Calculated properties

Formula & Method & d(Al–O) in the adsorbate [Å] & d(C–O) in the adsorbate [Å] \\
\hline
Al(CH$_{3}$CH(CH$_{3}$)O)(CH$_{3}$)$_{2}$ adspecies on (110)-oriented, aluminum-terminated gamma TiAl & rev-vdW-DF2 & 1.88 & 1.46 \\